Computed values

With r2SCAN, we obtain for Cd3Sn2Se3TeS (Cm) (on the lattice of Cd3Zn2Se3TeS) a mean electron mass of 0.25 electron masses.

With r2SCAN, we obtain for Zr3AlN (Cmcm) (+3% uniaxial strain along [001]) a density of states within about 0.2 eV of the Fermi level of 0.507 states/eV per atom, an energy relative to the unstrained cell of 9.951 meV/atom and a uniaxial stress, positive in tension of 5.933 GPa.

Calculations on Ni2Al (Pnma) with SG4 yield a volume of 11 Å³ per atom.

Calculations on TiCoNi2 (P4/mmm) (on the lattice of TiNi2Pd) with PBEsol yield an elastic constant C12 of 75.13 GPa, an elastic constant C13 of 104.2 GPa, an elastic constant C33 of 219.0 GPa, an elastic constant C44 of 113.1 GPa, a largest spin moment on one atom of 0.747 μB and a Poisson's ratio (Hill average) of 0.243.

With LDA, we obtain for Pt3Cu5 (Cmmm) a density of states within about 0.2 eV of the Fermi level of 0.560 states/eV per atom.

Calculations on ordered NaAlSe0.5S1.5 (C2) with HSE06 yield a calculated band gap of 4.4 eV.

With r2SCAN-L, we obtain for Pb2Cd4Se3Te3 (Cm) (at 4.5 GPa) a mean electron mass of 0.33 electron masses.

With PBEsol, we obtain for Co2AgCu (P4mm) a lowest optical phonon at the zone centre (negative if imaginary) of 106.2 cm⁻¹.

Calculations on Ba4Cu2Au (P-1) (P-1 order) with HSE06 yield a calculated band gap of 0.0 eV.

Calculations on NiAgB2Cl8 (P-3m1) with MGGAC yield a net moment of 0.1 μB per atom.

With PET-MAD-S 1.6+D3(BJ) (machine-learned potential), we obtain for HgB2C8N8 (P-3m1) (on the lattice of ZnB2C8N8) a shear modulus (Hill average) of 5.40 GPa, a Young's modulus (Hill average) of 14.97 GPa, an elastic constant C11 of 27.12 GPa, an elastic constant C12 of 14.84 GPa, an elastic constant C13 of 20.28 GPa and an elastic constant C33 of 43.64 GPa.

Calculations on Pr2MnIr2 (C2/m) with PET-OMat-S (machine-learned potential) yield a shear modulus (Hill average) of 26.22 GPa, a Young's modulus (Hill average) of 72.14 GPa, a highest zone-centre vibration of the computed cell of 236.9 cm⁻¹, a Poisson's ratio (Hill average) of 0.376, a longitudinal speed of sound in a polycrystal of 3.471 km/s and a transverse speed of sound in a polycrystal of 1.549 km/s.